| Crystal | Space group | System | Method | Remark | Isotropic ¹¹⁹Sn hyperfine coupling a [MHz] | Axial ¹¹⁹Sn hyperfine coupling b (A∥ = a + 2b) [MHz] |
|---|---|---|---|---|---|---|
| rutile stannic oxide | P4₂/mnm | Ir_Sn center, charge +2, spin 1/2, about D2h symmetry, nucleus: Sn with 6 O at 2.04 to 2.24 Å, 3.77 Å from the atom with the most spin, mean of 4 alike | PBEsol on HSE06 geometries | the isotropic part lacks core polarization | -33.5 | -4.51 |
| C | Fd-3m | Mg on C's site next to Sn on C's site, charge +1, spin 1/2, about Cs symmetry, nucleus: Sn with 6 C at 1.97 to 2.31 Å and 1 Mg at 2.26 Å, part of the defect, 1.99 Å from the atom with the most spin | HSE06 | the isotropic part lacks core polarization | 824 | -49.2 |
| m-hafnia | - | (Sn_Hf–Sn_Hf) defect complex, charge -1, spin 1/2, about C1 symmetry, nucleus: Sn with 6 O at 2.03 to 2.21 Å, part of the defect, 4.0 Å from the atom with the most spin | HSE06 | this charge is never the stable one; the isotropic part lacks core polarization | -650 | -7.07 |